hexagonal Ta<sub>3</sub>CN<sub>2</sub> (space group P-6m2, hexagonal) was studied in HISS, where its N(E) within ~0.4 eV of E<sub>F</sub> equals 0.279 states/eV per atom.

V2AgGa (space group P21/m) was studied in DFT-PBEsol, where its volume per atom equals 14.4 Å3/atom.

An iron-for-ruthenium substitution (FeRu) in NaCl-type RuH (substitution level 1/16) was studied in PBEsol+DMFT, where its largest persistent d-electron local moment in the paramagnet equals 1.478 μB and its max. instantaneous d moment equals 2.247 μB.

Within r²SCAN+D3(BJ), monoclinic magnesium scandium bromide MgSc<sub>2</sub>Br<sub>6</sub> (space group C2/m, monoclinic) is found to have a volume per atom of 26.4 Å3/atom.

A molybdenum-for-niobium substitution (MoNb) (site 4 of 4) in monoclinic tantalum niobium carbide Ta<sub>2</sub>Nb<sub>4</sub>C<sub>3</sub> (space group Cm, monoclinic) (substitution level 1/12) was studied in DFT-r2SCAN, where its N(E) within ~0.4 eV of E<sub>F</sub> equals 0.344 states/eV per atom.

monoclinic Au-In-Sn compound Au<sub>3</sub>In<sub>2</sub>Sn(010) surface (space group P2<sub>1</sub>/m, monoclinic) (7.7 Å thick layer) was studied in MS-B86bl (remark: doubtful), where its N(E) within ~0.2 eV of E<sub>F</sub> equals 0.397 states/eV per atom.

Within B3PW91, a zinc-for-niobium substitution (ZnNb) in rhombohedral LiNbO<sub>3</sub> (space group R3c, rhombohedral) (substitution level 1/8) is found to have a calculated E<sub>gap</sub> (HOMO-LUMO) of 2.320 eV, a total spin magnetic moment of the cell of 3 μB and a highest spin moment of any atom of 0.725 μB.

A film with its surfaces parallel to the (100) planes of Ir-Rh compound Ir<sub>8</sub>Rh (approximately 8 Å thick, {110} in cubic notation, with gold replacing the outermost iridium) was studied in vdW-DF-cx, where its N(E) within ~0.2 eV of E<sub>F</sub> equals 1.280 states/eV per atom.

A nanosheet of monoclinic gallium aluminum telluride GaAl<sub>2</sub>Te<sub>3</sub> (space group C2/m, monoclinic) (1 ML) was studied in TASK, where its electron affinity χ equals 2.56 eV.

Within BEEF-vdW, MgLiCuSiSTe3 (space group P1) is found to have a volume per atom of 27.0 Å3/atom.

orthorhombic Fe-Ni compound Fe<sub>3</sub>Ni<sub>5</sub> (space group Cmmm, orthorhombic) was studied in PET-OMat-S (machine-learned potential), where its Voigt–Reuss–Hill shear modulus equals 87.31 GPa, its VRH Young's modulus equals 222.4 GPa, its maximum zone-centre vibrational frequency of the computational cell equals 284.0 cm⁻¹, its Poisson's ratio ν<sub>H</sub> in the Hill approximation equals 0.273, its speed of sound (longitudinal, polycrystalline) equals 5.700 km/s and its transverse sound velocity v<sub>t</sub> of the polycrystalline aggregate equals 3.183 km/s.

Within DFT-HSE06, ScCuGa2 (space group Cmcm) (remark: doubtful: it includes the strain energy of another functional's geometry) is found to have a formation energy per atom of -0.52 eV/atom.

Within HISS, a film with its surfaces parallel to the (101) planes of vanadium molybdenum silicide VMo<sub>4</sub>Si<sub>3</sub> (thickness t ≈ 11 Å (ordered-cell indices)) is found to have an electron work function of 4.30 eV.

Within DFT-PBEsol, BaIrRh2In4 (space group R-3m) is found to have a volume per atom of 22.0 Å3/atom.

Within PET-OMat-S (machine-learned potential), tetragonal vanadium molybdenum nitride VMoN(100) surface (space group P4/nmm, tetragonal) (5.8 Å thick layer) is found to have a γ<sub>surf</sub> of 2.20 J m-2.

Within HISS, cubic Nb-Cr compound Nb<sub>3</sub>Cr(110) surface (space group Fm-3m, cubic) (4.5 Å thick layer) is found to have a N(E) within ~0.2 eV of E<sub>F</sub> of 0.885 states/eV per atom.

monoclinic Ba-Sc-Bi compound Ba<sub>3</sub>Sc<sub>2</sub>Bi<sub>4</sub>(110) surface (space group C2/m, monoclinic) (13.8 Å thick layer) was studied in HSEsol (remark: doubtful: the k-mesh, or the interpolation on it, may be too coarse), where its ionisation energy equals 3.68 eV.

Within DFT-PBEsol, the (001) surface of BaPd8P2 (space group C2/m) (7.5 Å film) is found to have a N(E) within ~0.2 eV of E<sub>F</sub> of 0.424 states/eV per atom.

Within r²SCAN+SOC, an iridium-for-vanadium substitution (Ir<sub>V</sub>) in A15 V<sub>3</sub>Pd (space group Pm-3n, cubic) (substitution level 1/24) is found to have a N(E) within ~0.4 eV of E<sub>F</sub> of 1.208 states/eV per atom.

Within rev-vdW-DF2, tetragonal Ti-Pd compound Ti<sub>3</sub>Pd<sub>4</sub>(001) surface (space group I4/mmm, tetragonal) (10.2 Å thick layer) (remark: doubtful: it includes the strain energy of another functional's geometry) is found to have a γ<sub>surf</sub> of 2.44 J m-2.

YZr4Ru5 (space group P4/mmm) was studied in DFT-PBEsol, where its N(E) within ~0.2 eV of E<sub>F</sub> equals 0.292 states/eV per atom.

Within SCAN+rVV10, a nanosheet of triclinic scandium selenide ScSe<sub>2</sub> (space group P-1, triclinic) (1 ML) (remark: doubtful) is found to have a hole conductivity effective mass (directional harmonic mean) of 0.874 m₀.

Within DFT-HSE06, a neutral bismuth-on-palladium antisite defect (BiPd) in orthorhombic Ba-Pd-Bi compound Ba<sub>5</sub>Pd<sub>2</sub>Bi (space group Fmmm, orthorhombic) (supercell of 32 atoms) is found to have a N(E) within ~0.4 eV of E<sub>F</sub> of 0.650 states/eV per atom.

Within r²SCAN+rVV10, tetragonal BeCu<sub>2</sub>SiTe<sub>4</sub> (space group I-42m, tetragonal) is found to have a calculated largest spacing between adjacent energy levels near the Fermi level of 0.318 eV and a calculated E<sub>gap</sub> (HOMO-LUMO) of 0.318 eV.